[r2SCAN+U] SrZnNi2F8 (Cmmm): Curie-Weiss temperature θCW = -19 K